When Li2O in P42/mnm (-1.2% isotropic strain within the (110) plane) is calculated with HSE06+BSE, the ground-state direct-exciton binding energy is 0.674 eV, the photon energy of the first optically allowed exciton resonance is 4.612 eV and the BSE refractive index at 589 nm is 1.847. Measurements on unstrained Li2O (Fm-3m) find a refractive index of 1.644 (at 589.3 nm, 293 K).
We ran G0W0+BSE on PbMnF6 in R-3m and found that its ground-state direct-exciton binding energy is 3.830 eV and its BSE refractive index at 589 nm is 1.756.
We ran G0W0+BSE on AlNbO4 in P2/c (-1% isotropic strain within the (100) plane) and found that its ground-state direct-exciton binding energy is 0.666 eV, its photon energy of the first optically allowed exciton resonance is 4.568 eV and its BSE refractive index at 589 nm is 2.272.
When InNbF6 in Fm-3m is calculated with G0W0+BSE, the ground-state direct-exciton binding energy is 1.814 eV and the BSE refractive index at 589 nm is 1.463.
When KSbF6 in Fm-3m is calculated with HSE06+BSE, the ground-state direct-exciton binding energy is 4.523 eV, the photon energy of the first optically allowed exciton resonance is 4.441 eV and the BSE refractive index at 589 nm is 1.357.
We ran HSE06+BSE on K2CaH3F in Immm (+1% isotropic strain within the (001) plane) and found that its ground-state direct-exciton binding energy is 1.194 eV, its photon energy of the first optically allowed exciton resonance is 3.310 eV and its BSE refractive index at 589 nm is 1.877.
When BaSrV2O7 in C2 is calculated with HSE06+BSE, the ground-state direct-exciton binding energy is 2.192 eV, the photon energy of the first optically allowed exciton resonance is 3.359 eV and the BSE refractive index at 589 nm is 1.938.
When t-HfO2 (under uniaxial strain of +4.5% in the [001] direction, other dimensions fixed) is calculated with HSE06+BSE, the ground-state direct-exciton binding energy is 0.422 eV and the BSE refractive index at 589 nm is 2.233. Measurements on unstrained HfO2 (phase not stated) find a refractive index of 1.95 (infrared).
We ran HSE06+BSE on BaZrP2O8 in P-3m1 and found that its ground-state direct-exciton binding energy is 1.117 eV, its photon energy of the first optically allowed exciton resonance is 5.038 eV and its BSE refractive index at 589 nm is 1.809.
We ran HSE06+BSE on scheelite-type BaMoO4 (-0.75% isotropic strain within the (001) plane) and found that its ground-state direct-exciton binding energy is 2.025 eV, its photon energy of the first optically allowed exciton resonance is 3.892 eV and its BSE refractive index at 589 nm is 1.953.
We ran HSE06+BSE on TaAsO5 in P4/n and found that its ground-state direct-exciton binding energy is 1.044 eV and its BSE refractive index at 589 nm is 2.044.
We ran HSE06+BSE on KBaSF in P4/nmm and found that its ground-state direct-exciton binding energy is 0.671 eV, its photon energy of the first optically allowed exciton resonance is 3.119 eV and its BSE refractive index at 589 nm is 2.140.
When Zn2TiO4 in Pbam is calculated with HSE06+BSE, the ground-state direct-exciton binding energy is 0.589 eV, the photon energy of the first optically allowed exciton resonance is 3.398 eV and the BSE refractive index at 589 nm is 2.306. Experiment gives Zn2TiO4 (Fd-3m) a refractive index of 2.17 (at 589 nm).
We ran HSE06+BSE on SrHfF6 in Fm-3m (input structure in space group R-3) and found that its ground-state direct-exciton binding energy is 3.414 eV, its photon energy of the first optically allowed exciton resonance is 6.568 eV and its BSE refractive index at 589 nm is 1.442.
When GeGa2O4 in Ama2 (+2% isotropic strain within the (010) plane) is calculated with HSE06+BSE, the ground-state direct-exciton binding energy is 0.625 eV, the photon energy of the first optically allowed exciton resonance is 3.989 eV and the BSE refractive index at 589 nm is 2.097.
When CaFI in P4/nmm is calculated with HSE06+BSE, the ground-state direct-exciton binding energy is 0.676 eV, the photon energy of the first optically allowed exciton resonance is 4.950 eV and the BSE refractive index at 589 nm is 2.067.
We ran HSE06+BSE on AgSnGaF6 in P3 (+3% isotropic strain within the (0001) plane) and found that its ground-state direct-exciton binding energy is 2.485 eV, its photon energy of the first optically allowed exciton resonance is 4.362 eV and its BSE refractive index at 589 nm is 1.849.
We ran HSE06+BSE on TlGeGaF6 in P3 and found that its ground-state direct-exciton binding energy is 1.163 eV, its photon energy of the first optically allowed exciton resonance is 4.579 eV and its BSE refractive index at 589 nm is 1.825.
When CsC2O2 in C2/m (uniaxial [010] strain of +1.2%) is calculated with HSE06+BSE, the ground-state direct-exciton binding energy is 2.934 eV.
We ran HSE06+BSE on SO2 in P1 (P = 2 GPa) and found that its ground-state direct-exciton binding energy is 3.000 eV and its photon energy of the first optically allowed exciton resonance is 1.614 eV.
When MgLiVO4 in Cmcm (P = 10 GPa) is calculated with HSE06+BSE, the ground-state direct-exciton binding energy is 1.864 eV, the photon energy of the first optically allowed exciton resonance is 3.570 eV and the BSE refractive index at 589 nm is 2.000.
When Sr4H5F3 in P-43m is calculated with HSE06+BSE, the ground-state direct-exciton binding energy is 1.166 eV, the photon energy of the first optically allowed exciton resonance is 3.224 eV and the BSE refractive index at 589 nm is 1.910.
When Sc2SbAsO6 in R3m (+1.6% isotropic strain within the (10-10) plane) is calculated with HSE06+BSE, the ground-state direct-exciton binding energy is 0.634 eV, the photon energy of the first optically allowed exciton resonance is 4.682 eV and the BSE refractive index at 589 nm is 2.185.
We ran HSE06+BSE on BaPbF6 in R-3m and found that its ground-state direct-exciton binding energy is 2.020 eV, its photon energy of the first optically allowed exciton resonance is 3.898 eV and its BSE refractive index at 589 nm is 1.701.